With ωB97M-V/SMD//B3LYP-D4, we obtain for the aqueous oxidation of the Si-H bond of SiH-H on an edge of a ten-atom cage cut from silicon and capped with H, as on a (100) face (a cluster model of silicon) by H2O2 (3 additional H2O treated explicitly, etchant at 1 mol dm⁻³, oxidation in one elementary step as an alternative to the lowest route found) (remark: this method missed its lab check; probably too high, as this functional overestimates saddles with a long O-O bond) an overall free-energy barrier ΔG‡ (25 °C, largest climb from the reactants or any earlier minimum) of 177.5 kJ mol⁻¹.
Calculations on one Cl atom replacing one O atom in amorphous In-Zn oxide (In:Zn atomic ratio 1:2) (O site originally coordinated by three Zn (1.92, 1.99, 2.08 Å) and one In (2.10 Å), EF at the CBM, referenced to ½Cl2 and ½O2) with DD-PBE0 (remark: a learned potential made the glass; not checked against measurements; one site in one model) yield a defect formation energy, q = +1 of 1.59 eV.
With r²SCAN, we obtain for oxygen interstitial in low-density a-InGaZnO4 with a density of 5.24 g cm⁻³ (charge -2, as an oxide ion, with O bonded to Ga at 2.06 Å, Zn at 2.08 Å, In at 2.13 Å, In at 2.21 Å) (remark: a learned potential made the glass) a harmonic wavenumber of the highest localised defect vibration (host immobilised) of 527 cm⁻¹ and a q_Bader of that O of -1.30 e.
With RPBE//PBE0-D3(BJ), we obtain for the gas-phase reaction Al(N(CH3)2)2(iPr-amd) → Al(CH3CH(CH2)NC(CH3)NCH(CH3)CH3)(N(CH3)2) + HN(CH3)2 (iPr-amd: N,N'-diisopropylacetamidinate) (remark: the same calculation in ωB97M-V missed its lab check on main-group barriers) a transition-state enthalpy relative to reactants at 298 K, one step of 206.5 kJ mol⁻¹.